[HSE06 on r2SCAN geometries] (-111) facet of monoclinic HfO2 with an added HCl loading of 0.8 per nm² on the formerly bare surface, recoil ejection of Cl from the surface, kick along the outward normal to the Cl atom, which has 3 Cl-Hf bonds to the surface and is outermost, 1.31 nm² cell at 0 K (remark: not checked against measurements): frozen-geometry removal energy E_rem of neutral Cl = 5.41 eV